Simulation summary

With HSE06 ΔSCF on r2SCAN+rVV10 geometries, we obtain for an N atom (in C3HCoNO4; bonded to H, O and Co, and to Si of the surface) of reacted Co(CO)3(NO) (turned into C3HCoNO4 (with H from the slab, on Si)) on OH- and H-passivated Si(100)-2×1 (one of each per dimer, OH lining one side of the row and H the other) (coverage 0.85 per nm²) (remark: its lab check passed, but had no case like this; the surface is metastable, as it has a lower form; other products may be lower; less sure, as electrons probably drifted into a level that the hole pulls down) a N 1s binding energy (referenced to the vacuum level of the adsorbate-free surface, calibrated to one measured line) of 404.69 eV.

With r2SCAN ΔSCF on r2SCAN+rVV10 geometries, we obtain for a surface N atom (bonded to H and Si, and to Si of the adsorbate; donating an H bond to N; level with the adsorbate-free surface's top heavy atom) beside the adsorbed product of the step N-SiH2Cl* + N2H4 → N-SiH2(NHNH2)* + HCl (earlier: SiH2Cl2 binds at N-H and loses Cl as HCl) on β-Si3N4(0001) with 6.0 NH2 and 6.0 NH per nm² (coverage 0.67 per nm²) (remark: its lab check passed, but had no case like this; the product may have lower forms) a N 1s binding energy (referenced to the vacuum level of the adsorbate-free surface, calibrated to one measured line) of 401.49 eV, a N 1s binding energy shift relative to the substrate peak of 1.07 eV, an initial-state component of the N 1s binding energy shift with respect to the substrate line of 0.59 eV and a N 1s core-level shift from the substrate line (final-state part only) of 0.48 eV.